Calculated properties

crystal  system  method  remark  result
Ir(111)/Pca2_1-Hf0.5Zr0.5O2(111)/Ir(111) junction in short circuit  6 cation planes thick, ordered alloy, fcc Ir strained to fit the film, abrupt single-domain model, polarization counted from cubic fluorite, with 1/2 F added for each outermost cation at its top interface, polarized toward the top interface  RPBE on r²SCAN+rVV10 geometries  not checked against measurements  out-of-plane electric field E_film (negative if opposed to the polarization P) 1.8 MV/cm
W(110)/wz-Al0.67Sc0.33N(0001)/W(110) heterostructure under short-circuit conditions  8 cation planes thick, ordered alloy with zigzag chains of the rarer cation, bcc W strained to fit the film, abrupt single-domain model, with 1 N added for each outermost cation at its top interface, polarized toward the top interface  LDA on r²SCAN+rVV10 geometries  not checked against measurements  out-of-plane electric field E_film (negative if opposed to the polarization P) 4.8 MV/cm
a shorted capacitor of polar (Pca21) ZrO2 (001) between Pt(111) electrodes  8 cation planes thick, fcc Pt strained to fit the film, abrupt single-domain model, polarization counted from cubic fluorite  PBEsol on r²SCAN+rVV10 geometries  not checked against measurements; the electrode is strained by up to 5.3%; an electrode reconstructed  out-of-plane electric field E_film (negative if opposed to the polarization P) 2.3 MV/cm
short-circuited TiN(111)/Pca2_1-Hf0.5Zr0.5O2(001)/TiN(111) heterostructure with each electrode terminated by its Ti plane  8 cation planes thick, ordered alloy, rock-salt TiN strained to fit the film, abrupt single-domain model, polarization counted from cubic fluorite, with 1 O removed for each outermost cation at its top interface, polarized away from the top interface  r²SCAN+rVV10  not checked against measurements; the film became distorted at an interface  out-of-plane electric field E_film (negative if opposed to the polarization P) -4.1 MV/cm
short-circuited VN(111)/Pca2_1-ZrO2(001)/VN(111) heterostructure with each electrode terminated by its V plane  8-cation-layer film, NaCl-type VN coherently strained to it, single domain, atomically abrupt interfaces, cubic fluorite as the polarization reference  RPBE on r²SCAN+rVV10 geometries  not checked against measurements; the electrode is strained by up to 5.0%  out-of-plane electric field E_film (negative if opposed to the polarization P) 2.2 MV/cm
a shorted capacitor of polar (Pca21) ZrO2 (001) between VO2-ended SrVO3(001) electrodes  8 cation planes thick, cubic perovskite SrVO3 strained to fit the film, abrupt single-domain model, polarization counted from cubic fluorite  RPBE on r²SCAN+rVV10 geometries  not checked against measurements; the electrode is strained by up to 6.3%; an electrode reconstructed; sensitive to spin  out-of-plane electric field E_film (negative if opposed to the polarization P) 7.6 MV/cm
short-circuited TiN(111)/Pca2_1-HfO2(001)/TiN(111) heterostructure with each electrode terminated by its Ti plane  8 cation planes thick, rock-salt TiN strained to fit the film, abrupt single-domain model, polarization counted from cubic fluorite, with 1/2 O added for each outermost cation at its top interface, polarized away from the top interface  RPBE on r²SCAN+rVV10 geometries  not checked against measurements  out-of-plane electric field E_film (negative if opposed to the polarization P) 1.9 MV/cm
Ag(111)/Pca2_1-ZrO2(111)/Ag(111) junction in short circuit  single-domain film of 6 cation layers, sharp interfaces, fcc Ag electrodes strained to the film lattice, P relative to cubic fluorite  RPBE on r²SCAN+rVV10 geometries  not checked against measurements; the electrode is strained by up to 6.2%  out-of-plane electric field E_film (negative if opposed to the polarization P) -3.1 MV/cm
hexagonal wurtzite Ga0.67Sc0.33N(0001) slab between the Ta-terminated (111) surfaces of two TaC electrodes shorted together  single-domain film of 8 cation layers, zigzag-chain ordering of the minority cation, abrupt interfaces, rocksalt TaC coherently strained to the film  r²SCAN+rVV10  not checked against measurements  out-of-plane electric field E_film (negative if opposed to the polarization P) -4.5 MV/cm
tetragonal (P4mm) PbZr0.5Ti0.5O3(001) sandwiched between short-circuited Ni(001) electrodes  16 cation planes thick, ending in (Zr,Ti)O2 below and PbO above, ordered alloy, fcc Ni strained to fit the film, single domain, polarized toward the top interface  LDA on r²SCAN+rVV10 geometries  not checked against measurements  out-of-plane electric field E_film (negative if opposed to the polarization P) -1.3 MV/cm
shorted capacitor of tetragonal (P4mm) BaTiO3 (001) on SrO-ended SrRuO3(001) and under SrO-ended SrMoO3(001)  17 cation planes thick, ending in TiO2, cubic perovskite SrRuO3 and cubic perovskite SrMoO3 strained to fit the film, abrupt single-domain model, polarized away from the top interface, reached by spontaneous reversal from the opposite polarity  PBEsol on r²SCAN+rVV10 geometries  not checked against measurements; sensitive to the k-mesh; sensitive to spin; a band edge is near the Fermi level in r2SCAN+rVV10, so carriers may spill into the film  out-of-plane electric field E_film (negative if opposed to the polarization P) -0.7 MV/cm
shorted capacitor of tetragonal (P42/nmc) Hf0.5Zr0.5O2 (100) between O-ended IrO2(100) electrodes  8 cation planes thick, ordered alloy, clamped to the polar phase's lattice, pseudocubic indices, fourfold axis in the plane along the polar phase's long axis, rutile IrO2 strained to fit the film, abrupt single-domain model  LDA on r²SCAN+rVV10 geometries  not checked against measurements; an electrode reconstructed  through-thickness electric field in the film (absolute value) 0.0 MV/cm
tetragonal-phase (P4mm) BaTiO3 (001) capacitor with a SrO-ended SrRuO3(001) lower electrode and an Ag(001) upper electrode, shorted  slab of 17 cation planes, TiO2-terminated, cubic perovskite SrRuO3 and fcc Ag strained to fit the film, sharp single-domain model, P directed toward the bottom interface  LDA on r²SCAN+rVV10 geometries  not checked against measurements; sensitive to spin; carriers spilled into the film in r2SCAN+rVV10, so barriers and fields reflect a pinned band edge, not the interface  out-of-plane electric field E_film (negative if opposed to the polarization P) 0.2 MV/cm
FE BaTiO3 (tetragonal, P4mm, (001) orientation) between the Ni-terminated faces of two NiAl(001) electrodes shorted together  single-domain BaO-terminated slab, 17 cation layers thick, CsCl-type NiAl constrained to the slab's in-plane lattice, abrupt contacts  PBEsol in Quantum ESPRESSO on r²SCAN+rVV10 geometries  not checked against measurements  out-of-plane electric field E_film (negative if opposed to the polarization P) -0.5 MV/cm
short-circuited Ta(110)/HfO2(001)/Ta(110) capacitor with a polar Pca2_1 film  8 cation monolayers, bcc tantalum epitaxially strained to the film, atomically sharp interfaces, single domain, P measured from cubic fluorite  RPBE on r²SCAN+rVV10 geometries  not checked against measurements  out-of-plane electric field E_film (negative if opposed to the polarization P) 3.9 MV/cm
short-circuited Mo(110)/Hf0.5Zr0.5O2(001)/Mo(110) capacitor with a polar Pca2_1 film  film of 8 cation layers, cation-ordered alloy, lattice-matched bcc Mo, sharp interfaces and one domain, cubic fluorite as the P = 0 reference, first metal plane of the top electrode made of Nb, P down, away from the top interface  r²SCAN+rVV10  not checked against measurements  out-of-plane electric field E_film (negative if opposed to the polarization P) 3.3 MV/cm
short-circuited Ru(0001)/Hf0.5Zr0.5O2(111)/Ru(0001) capacitor with a polar Pca2_1 film  6 cation planes thick, ordered alloy, hcp Ru strained to fit the film, abrupt single-domain model, polarization counted from cubic fluorite, with Zr in place of all the outermost cations at its top interface, polarized away from the top interface  r²SCAN+rVV10  not checked against measurements  out-of-plane electric field E_film (negative if opposed to the polarization P) 1.3 MV/cm
short-circuited W(110)/Hf0.5Zr0.5O2(001)/W(110) capacitor with a polar Pca2_1 film  film of 8 cation layers, cation-ordered alloy, lattice-matched bcc W, sharp interfaces and one domain, cubic fluorite as the P = 0 reference, first metal plane of the top electrode made of Pt, P down, away from the top interface  TASK on r²SCAN+rVV10 geometries  not checked against measurements; an electrode reconstructed  out-of-plane electric field E_film (negative if opposed to the polarization P) -1.1 MV/cm
a shorted capacitor of polar (Pca21) Hf0.5Zr0.5O2 (001) between RuAl(110) electrodes  8 cation planes thick, ordered alloy, CsCl-type RuAl strained to fit the film, abrupt single-domain model, polarization counted from cubic fluorite, with 1/2 O removed and 1/2 F added for each outermost cation at its top interface, polarized away from the top interface  RPBE on r²SCAN+rVV10 geometries  not checked against measurements  out-of-plane electric field E_film (negative if opposed to the polarization P) 1.0 MV/cm
short-circuited TiN(111)/Pca2_1-ZrO2(001)/TiN(111) heterostructure with each electrode terminated by its Ti plane  8 cation planes thick, rock-salt TiN strained to fit the film, abrupt single-domain model, polarization counted from cubic fluorite, with 1/2 O added for each outermost cation at its top interface, polarized away from the top interface  TASK on r²SCAN+rVV10 geometries  not checked against measurements; a band edge is near the Fermi level in r2SCAN+rVV10, so carriers may spill into the film  out-of-plane electric field E_film (negative if opposed to the polarization P) -3.3 MV/cm
a shorted capacitor of wurtzite Al0.67Sc0.33N (0001) between Pt(111) electrodes  8 cation planes thick, ordered alloy with zigzag chains of the rarer cation, fcc Pt strained to fit the film, abrupt single-domain model, with Mo in place of the metal of the electrode's first plane at its top interface, polarized away from the top interface  RPBE on r²SCAN+rVV10 geometries  not checked against measurements; an electrode reconstructed  out-of-plane electric field E_film (negative if opposed to the polarization P) 7.8 MV/cm